Simulation summary

When the Ti-Mn-Fe-Pt compound TiMnFePt [Pmmm] (uniaxial [001] strain of +2.4%, laterally clamped) is calculated with CHGNet 0.3.0 (machine-learned potential), the energy relative to the unstrained cell is 4.112 meV/atom and the uniaxial stress, positive in tension is 3.772 GPa.
We ran HISS+SOC on Sn4Si9C [Cm] (uniaxially strained by +0.8% along [001]) and found that its energy relative to the unstrained cell is 0.790 meV/atom and its uniaxial stress, positive in tension is 1.451 GPa.